Crystal; Symmetry; System; Method; E_vac − E_F [eV]
(110)-oriented tetragonal PdTa₅ surface; P4/mmm, no. 123; 9.3 Å thick; hybrid DFT (HSE06); 4.68